{"formula": "Hf-Pt-Al compound HfPt5Al", "sg": "P4/mmm", "case": "neutral Al self-interstitial (Al_i), supercell size: 28 atoms, reference: pure elements", "xc": "PET-OMat-S (machine-learned potential)", "formation energy [eV]": -2.16}
{"formula": "Ga4PAs2Sb", "sg": "Amm2", "case": "neutral Sb vacancy defect (Vac_Sb), supercell size: 32 atoms, reference: pure elements", "xc": "r2SCAN+D3(BJ)", "formation energy [eV]": 2.40}
{"formula": "ZrNbNiP (zirconium niobium nickel phosphide)", "sg": "P2_1/m", "case": "neutral Zr vacancy defect (Vac_Zr), supercell size: 32 atoms, reference: pure elements", "xc": "MACE-MPA-0 (machine-learned potential)", "formation energy [eV]": 3.39}
{"formula": "CsAgCl2", "sg": "P4/nmm", "case": "neutral Ag vacancy, 32-atom cell, from the pure elements", "xc": "GGA-PBEsol", "formation energy [eV]": 0.56}
{"formula": "Ba5Sn2Bi", "sg": "I4/mcm", "case": "neutral Sn vacancy, 32-atom cell, from the pure elements", "xc": "GGA-PBEsol", "formation energy [eV]": 2.29}
{"formula": "Ca-Ni-In compound CaNi2In2", "sg": "I4/mmm", "case": "neutral antisite Ca on the Ni sublattice (Ca_Ni), supercell size: 25 atoms, reference: pure elements", "xc": "HSE06", "remark": "doubtful: it includes the strain energy of another functional's geometry", "formation energy [eV]": 1.09}
{"formula": "Cs4AuBr3 (cesium gold bromide)", "sg": "Cmmm", "case": "neutral Br vacancy defect (Vac_Br) (site 2 of 2), supercell size: 32 atoms, reference: pure elements", "xc": "SevenNet-0 (machine-learned potential)", "formation energy [eV]": 2.43}
{"formula": "Hf4S5Se2Te", "sg": "Cm", "case": "neutral S vacancy defect (Vac_S) (site 2 of 5), supercell size: 24 atoms, reference: pure elements", "xc": "rVV10", "formation energy [eV]": 4.41}
{"formula": "Pb2CdSnTe4 (lead cadmium tin telluride)", "sg": "R3m", "case": "neutral antisite Pb on the Te sublattice (Pb_Te) (next to 3 Pb and 3 Sn), supercell size: 32 atoms, reference: pure elements", "xc": "r²SCAN", "formation energy [eV]": 1.80}
{"formula": "Be2Cd2Zn3S7 (beryllium cadmium zinc sulfide)", "sg": "Cm", "case": "neutral S vacancy defect (Vac_S) (next to 1 Be, 1 Cd and 2 Zn), supercell size: 42 atoms, reference: pure elements", "xc": "r2SCAN+D3(BJ)", "formation energy [eV]": 3.78}
{"formula": "HfZr2C2N", "sg": "P3m1", "case": "neutral C vacancy defect (Vac_C) (next to 3 Hf and 3 Zr), supercell size: 24 atoms, reference: pure elements", "xc": "MACE-MPA-0 (machine-learned potential)", "formation energy [eV]": 1.84}
{"formula": "ScGaAlN3 (scandium gallium aluminum nitride)", "sg": "Cmc2_1", "case": "neutral N vacancy defect (Vac_N) (next to 2 Al and 2 Ga), supercell size: 24 atoms, reference: pure elements", "xc": "optB86b-vdW", "remark": "doubtful: it includes the strain energy of another functional's geometry", "formation energy [eV]": 4.36}